Computed values

K2CaHgCl6 (#146) | r²SCAN+rVV10 | average Bader volume of K: 22.8 Å3 | average Bader volume of Ca: 12.9 Å3 | average Bader volume of Hg: 19.5 Å3 | average Bader volume of Cl: 33.9 Å3